r2SCAN meta-GGA predicts that Sc at the Σ7 (21-30)[0001] symmetric tilt grain boundary in hcp Ru (substituting for Ru 0.8 Å from the boundary plane, one solute atom per 0.61 nm²) (remark: this method missed its lab check) has an impurity segregation energy with respect to the substitutional position in bulk Ru (negative = attractive) of -0.74 eV.